Computed values

We ran HSE06 on r2SCAN geometries on an O atom (bonded to 1 In, 1 Ga and 1 Zn at 1.81 to 2.13 Å) in low-density a-InGaZnO4 model with ρ = 4.75 g·cm⁻³ (undefected host, quenched structure no. 1) (remark: such values missed their lab check; a learned potential made the glass) and found that its ¹⁷O C_Q is 5.72 MHz.
When an O atom (neighbours In at 2.08 Å (which has 5 O), In at 2.13 Å (5 O), In at 2.38 Å (6 O), In at 2.64 Å (6 O); 3.89 Å from the defect) at an O vacancy (charge 0; the missing O was bonded to 4 In; nearest metals In at 1.8 Å, In at 2.2 Å, In at 2.9 Å, In at 3.0 Å and In at 3.1 Å) in amorphous In2O3 is calculated with HSE06 on r2SCAN geometries (remark: such values missed their lab check; a learned potential made the glass; it may ionize in a larger cell; includes a lasting rearrangement of the glass; the sign means little, as η is near 1), the ¹⁷O C_Q is -4.48 MHz and the η (EFG) is 0.89.
We ran r2SCAN on an O atom (bonded to 2 In, 1 Ga and 1 Zn; 3.60 Å from the defect) at an O vacancy (charge +2; the missing O was bonded to 2 In, 1 Ga and 1 Zn; nearest metals Zn at 2.2 Å, Ga at 2.4 Å, In at 2.4 Å, In at 2.6 Å and Zn at 3.5 Å) in amorphous indium gallium zinc oxide with an atomic ratio of In:Ga:Zn = 2:1:1 (remark: such values missed their lab check; a learned potential made the glass; the sign means little, as η is near 1) and found that its ¹⁷O C_Q is -2.16 MHz and its η (EFG) is 0.94.
We ran HSE06 on r2SCAN geometries on an O atom (bonded to 1 In, 1 Ga and 2 Zn; 3.45 Å from the defect) at interstitial H (charge -1; as a hydroxyl; nearest metals Zn at 2.4 Å, Zn at 2.5 Å, In at 2.7 Å, Zn at 2.9 Å and Zn at 3.3 Å) in amorphous In-Ga-Zn oxide (In:Ga:Zn = 5:1:6) (remark: such values missed their lab check; a learned potential made the glass; it may ionize in a larger cell; metals trap two of the electrons, and in HSE06 such forms are almost never as stable as charge +1; the sign means little, as η is near 1) and found that its ¹⁷O C_Q is -1.71 MHz.
We ran r2SCAN on an O atom (bonded to 2 Ga and 1 Zn; 3.01 Å from the defect) at an O vacancy (charge +2; the missing O was bonded to 1 Ga and 2 Zn; nearest metals Zn at 2.4 Å, Zn at 2.6 Å, Ga at 2.8 Å, Ga at 3.4 Å and Ga at 3.4 Å) in amorphous indium gallium zinc oxide with an atomic ratio of In:Ga:Zn = 1:3:2 (remark: such values missed their lab check; a learned potential made the glass) and found that its ¹⁷O C_Q is 5.27 MHz and its η (EFG) is 0.31.
When an O atom (bonded to 3 In at 2.10 to 2.13 Å) in amorphous In-Ga-Zn oxide (In:Ga:Zn = 4:2:3) (defect-free, quenched sample 1) is calculated with HSE06 on r2SCAN geometries (remark: such values missed their lab check; a learned potential made the glass), the ¹⁷O C_Q is 4.58 MHz.
We ran LAK on r2SCAN geometries on an O atom (bonded to 1 Ga and 3 Zn; 3.72 Å from the defect) at interstitial H (charge +1; as a hydroxyl; nearest metals Ga at 2.4 Å, Zn at 2.5 Å, Zn at 2.6 Å, Zn at 3.1 Å and Ga at 3.2 Å) in amorphous In-Ga-Zn oxide (In:Ga:Zn = 5:1:3) (remark: such values missed their lab check; a learned potential made the glass; includes a lasting rearrangement of the glass) and found that its ¹⁷O C_Q is 1.44 MHz.
We ran r2SCAN on an O atom (bonded to 3 In and 1 Zn; 2.73 Å from the defect) at interstitial H (charge +1; as a hydroxyl; nearest metals In at 2.6 Å, In at 2.7 Å, In at 2.9 Å, In at 3.0 Å and In at 3.2 Å) in amorphous InZnO_x (In/Zn = 5/1) (remark: such values missed their lab check; a learned potential made the glass) and found that its ¹⁷O C_Q is -2.70 MHz and its η (EFG) is 0.55.
When an O atom (bonded to 1 In and 4 Zn; 3.98 Å from the defect) at an O vacancy holding one H (charge +1; as H on metal; the missing O was bonded to 1 In and 3 Zn; nearest metals Zn at 1.9 Å, Zn at 2.0 Å, In at 2.3 Å, Zn at 2.4 Å and Zn at 3.1 Å) in amorphous InZnO_x (In/Zn = 1/3) is calculated with r2SCAN (remark: such values missed their lab check; a learned potential made the glass; the sign means little, as η is near 1), the ¹⁷O C_Q is 1.61 MHz and the η (EFG) is 0.95.